formula  space group  system  method  remark  migration volume (positive if pressure raises the barrier) [Å³]  slope of the migration barrier with tensile biaxial strain in the (001) plane (minimum over orientations) [meV/%]  slope of the migration barrier with tensile biaxial strain in the (001) plane (maximum over orientations) [meV/%]  slope of the migration barrier with tensile strain under uniaxial stress along [110] (minimum over orientations) [meV/%]  slope of the migration barrier with tensile strain under uniaxial stress along [110] (maximum over orientations) [meV/%]
cubic Sc2O3  Ia-3  Al migration by the vacancy mechanism, path: the lowest for long-range travel, on Sc's site, paired with a vacancy of Sc, charge -3  r2SCAN  a rival form or path lies close; the pair may not be bound; not checked against measurements  0.3  -117  122  -90  82